First-principles data

transition-state theory on ωB97M-V//r²SCAN+rVV10 gives the reaction O-Si(OMe)3* + H2O → O-Si(OH)(OMe)2* + MeOH (co-reactant's ligand exchange; following O-H* + Si(OMe)4 → O-Si(OMe)3* + MeOH; the grafted Si is bonded to one O of the surface) on amorphous SiO2 with 4.1 OH per nm² (1.45 nm² cell) (remark: r2SCAN+rVV10 missed its lab check on barriers; a higher saddle may lie on the way; one patch of a glass that a learned potential made) a log10 k_ads→TS (k in s⁻¹) at 300 °C of 1.6 and a log10 k_ads→TS (k in s⁻¹) at 400 °C of 3.0.